DFT results

compound  space group  theory  result
Sn₃MgGe₄Te₈  R3m  derived from perturbation theory for the dielectric response (r²SCAN)  largest principal refractive index 6.54; mean Born effective charge Z* of germanium 6.50 e
PbGeTe₂  R3m  derived from perturbation theory for the dielectric response (r²SCAN)  largest principal refractive index 5.49; mean Born effective charge Z* of germanium 5.49 e
lithium bismuth telluride LiBiTe₂  I4₁/amd  derived from perturbation theory for the dielectric response (r²SCAN)  largest principal refractive index 7.04; mean Born effective charge Z* of bismuth 10.36 e
CuLa₂SbS₅  Pnma  derived from perturbation theory for the dielectric response (r²SCAN)  largest principal refractive index 3.36; mean Born effective charge Z* of antimony 5.55 e